First-principles data

r2SCAN meta-GGA run on Ca6N3H2Br (P-3m1) finished: quadrupole coupling size (Br) = 90.7 MHz, highest NQR line (Br) = 45.3 MHz